First-principles data

Compound & Case & Functional & Shortest bond length of O in the energetically favoured domain [Å] & AIM charge of O (Bader partitioning) in the domain of lowest energy [e] \\
\hline
scandium replacing aluminum paired with oxygen replacing nitrogen at the 180-degree domain wall on (21$\bar{3}$0) in wurtzite AlN & IDB* structure, kink-kink separation 2.5 cells, kink-mediated wall motion using the existing kinks, charge q = +1, defect at (0.333, 0.667, 0) + (0.333, 0.667, -0.5) in nonpolar-parent fractional coordinates, areal density 1/(82 Å²) on the wall & r2SCAN+rVV10 & 1.92 & -1.72 \\